1. ceria (CeO₂) (Fm-3m), H dopant on an O site (HO): r²SCAN (remark: this charge state isn't settled) shortest H–Ce bond length, q = 0 2.41 Å, displacement of H from the lattice site in charge state 0 0.07 Å